Simulation summary

## a-Se-Te-Ge (40 at.% Te and 7 at.% Ge, balance Se)
r2SCAN meta-GGA results
remark: a learned potential made the glass
zero-frequency dielectric constant: 19.534

## amorphous silicon aluminum zinc oxide (Al/(Si+Al+Zn) = 0.24, Zn/(Si+Al+Zn) = 0.16)
r2SCAN meta-GGA results
remark: a learned potential made the glass
zero-frequency dielectric constant: 5.863